Simulation summary

Nb6AlSn (space group Pm-3), (321) surface; r2SCAN; surface energy 2.2 J/m2
P4O7S (space group P-1), (100) face; r2SCAN+rVV10; surface energy 0.1 J/m2
Ag2InGaSe4 (space group I-4), (102) surface; r2SCAN; surface energy 0.4 J/m2
Fe4Zn (space group R-3m), (10-17) surface; r2SCAN; surface energy 2.3 J/m2
Ti2YN3 (space group P-3m1), (10-12) face; r2SCAN; surface energy 1.2 J/m2
MgLa3N (space group Pm-3m), (111) face; PBEsol; surface energy 0.9 J/m2
IrMn3Nb2 (space group P63/mmc), (10-10) face; r2SCAN; surface energy 2.2 J/m2
RbK2GdV2O8 (space group P-3m1), (0001) surface; r2SCAN+U (remark: may be polar); surface energy 0.8 J/m2